First-principles data

Ni7Co3 in Amm2, +2% strain applied along the [100] axis
functional: DFT (PBEsol)
electronic DOS in a window of about ±0.2 eV centered on the Fermi energy: 1.284 states/eV per atom
spin polarisation of the electronic states near the Fermi level: -75.90 %
largest single-site spin moment (m_max): 1.700 μ_B
E_strain: 2.371 meV per atom
uniaxial stress σ (positive in tension): 3.887 GPa

Ga2PdPt3Y2 in P3m1
functional: DFT (r2SCAN)
electronic DOS in a window of about ±0.2 eV centered on the Fermi energy: 0.488 states/eV per atom
Voigt–Reuss–Hill shear modulus: 45.13 GPa
isotropic Young's modulus in the Voigt–Reuss–Hill (VRH) scheme: 121.7 GPa
elastic stiffness constant C11: 203.7 GPa
elastic stiffness constant C12: 129.1 GPa
elastic stiffness constant C13: 91.22 GPa